Calculated properties

With harmonic transition-state theory on rev-vdW-DF2, we obtain for the dissociation of adsorbed HCO into adsorbed CH and O on Rh(211) (remark: this method missed its lab check on barriers) a log₁₀ of the forward rate constant kf (s⁻¹) at 200 °C of 5.6, a log₁₀ of the forward rate constant kf (s⁻¹) at 300 °C of 6.9, a log₁₀ of the forward rate constant kf (s⁻¹) at 400 °C of 7.8 and a base-10 logarithm of the per-site reverse rate constant in s⁻¹ at 300 °C and unit coverages of 3.2.
With harmonic transition-state theory on rev-vdW-DF2, we obtain for the reaction Ru(CH2CHCH2)* → Ru(CH2CCH2)* + H* on Ru(0001) (remark: this method missed its lab check on barriers) a log₁₀ of the forward rate constant kf (s⁻¹) at 200 °C of 8.0, a log₁₀ of the forward rate constant kf (s⁻¹) at 300 °C of 8.7, a log₁₀ of the forward rate constant kf (s⁻¹) at 400 °C of 9.2 and a base-10 logarithm of the per-site reverse rate constant in s⁻¹ at 300 °C and unit coverages of 7.1.